Simulation summary

## 4H-SiC in P63mc, vacancy of Si next to interstitial H, 4H polytype, charge -1, spin 1, on the hexagonal site of Si, about C3v symmetry, nucleus: C with 4 Si at 1.88 to 1.90 Å, 2.97 Å from the atom with the most spin, mean of 3 alike
r²SCAN on HSE06 geometries results
remark: in a test radical the isotropic part was over 25% off the all-electron value
¹³C Fermi contact term a: 5.40 MHz
b(¹³C) (where A∥ = a + 2b): 1.38 MHz

## quartz (SiO2) in P3221, No. 154, P(Si)–C(O) pair, charge 0, spin 1/2, about C1 symmetry, nucleus: C with 1 P at 1.64 Å and 1 Si at 1.77 Å, part of the defect and with the most spin
DD-PBE0 on HSE06 geometries results
¹³C Fermi contact term a: 63.9 MHz
b(¹³C) (where A∥ = a + 2b): 65.9 MHz
site spin magnetisation (Voronoi-cell integration): 0.801 electrons